Crystal	Space group	System	Functional	Remark	Result
ZrHfSe3Te	C2/m	two-dimensional structure, 2 layers	HISS	-	calculated energy band gap 0.81 eV
NiCo2Fe2	I4mm	-	vdW-DF-cx	-	DOS within ~0.2 eV of E_F 1.142 states/eV per atom; spin polarization P close to the Fermi level -32.60 %; largest on-site spin moment 2.415 μB
ReIn6O12	R-3	neutral interstitial H atom, 38-atom cell, from the pure elements	HSE06	doubtful: it includes the strain energy of another functional's geometry	formation enthalpy -0.52 eV
Ag2SiTe3	Cc	(010) surface, 19.9 Å film	HSE06	-	E_surf 0.26 J/m^2
Y6Rh2Al5InGe4	Amm2	-	GAM	-	calculated energy band gap 0.00 eV
GaTi8C4	C2/m	-	LDA	-	DOS within ~0.4 eV of E_F 0.636 states/eV per atom
Al4NiSc	P2_1/m	(110) surface plane, 3.8 Å film	BEEF-vdW	doubtful: it includes the strain energy of another functional's geometry	E_surf 1.64 J/m^2
Zn2CdSe3	P2_1/m	two-dimensional structure, 1 layer	HSE06+D3	-	energy of cleavage 0.27 J/m^2
Nb4Ru5Co	C2/m	-	PET-OMat-S (machine-learned potential)	without LO-TO splitting	highest-frequency Γ mode without LO–TO splitting 245 cm⁻¹
Ba2Ru7O18	P-1	Au substituting for Ru (site 4 of 4), 1 in 7	PBEsol	doubtful	substitution energy E_sub 3.46 eV
Ga3FeMg2	P6_3/mmc	(10-10) surface plane, 4.5 Å film	PBEsol+DMFT	-	highest long-lived on-site d-electron moment in the paramagnetic (PM) phase 1.568 μB; instantaneous d-shell moment (maximum over sites) 2.165 μB; quasiparticle mass renormalization 2.692
Ti2RuRh	Fm-3m	(110) surface, 4.3 Å film	vdW-DF3-opt1	doubtful: it includes the strain energy of another functional's geometry	E_surf 2.27 J/m^2
InZn2Mg3	P4/mmm	(110) surface plane, 9.2 Å film	HISS	doubtful: it includes the strain energy of another functional's geometry	E_surf 0.73 J/m^2
PtFe2B2	P4/mbm	-	r²SCAN	-	single-crystal elastic constant C13 164.7 GPa; single-crystal elastic constant C33 229.2 GPa; single-crystal elastic constant C44 119.8 GPa; largest on-site spin moment 2.726 μB; ν (Hill average) 0.297; polycrystalline longitudinal sound velocity 5.734 km/s
MgZnS2	Pnma	(010) surface, 7.3 Å film	LDA	doubtful: it includes the strain energy of another functional's geometry	E_surf 0.67 J/m^2
VRu2Zn	Fm-3m	neutral Zn-on-V antisite, 32-atom cell	r²SCAN	-	DOS within ~0.4 eV of E_F 0.790 states/eV per atom
zinc-blende MnN	F-43m	-	LDA	doubtful: the average over energy may be far from the value at the Fermi level itself, and can even change the other way	DOS within ~0.4 eV of E_F 0.911 states/eV per atom
InAu2SbBi2	R3m	(11-20) surface plane, 4.7 Å film	PET-OMat-S (machine-learned potential)	-	E_surf 0.31 J/m^2
CrW2TeO12	P1	neutral missing W atom (5-fold site), 32-atom cell, from the pure elements	PBEsol	-	formation enthalpy 17.69 eV
Sr2ScSbO6	C2/m	neutral Li interstitial, 30-atom cell, from the pure elements	MACE-MPA-0+D3(BJ) (machine-learned potential)	-	formation enthalpy 0.74 eV
Al2Ru3La5	I2_13	neutral Al self-interstitial, 40-atom cell, from the pure elements	TM	doubtful: it includes the strain energy of another functional's geometry	formation enthalpy 1.52 eV
EuPd3	-	(111) film, about 7 Å thick, with Y for the outermost Eu	HSE06	-	calculated energy band gap 0.00 eV
Ag2CdSiTe4	I-42m	-	PBEsol	-	calculated smallest valence-to-conduction band gap at the same k-point 0.210 eV
CdGeTeO6	P312	(11-20) surface plane, 10.1 Å film	r²SCAN	-	conduction band minimum below the vacuum level 6.17 eV